Computed values

PBE predicts that MnAlO3 in P-1 (-2.4% (001) biaxial strain) has a maximum distance from Mn to its first-shell neighbors of 2.148 Å and an out-of-plane strain ε⊥ for the (001) orientation of 1.728 %.
PBE gives ReMn2Cu3Al6 in C2/m (uniaxial [001] strain of +1.5%) a maximum distance from Mn to its first-shell neighbors of 3.330 Å and an average transverse strain of -0.453 %.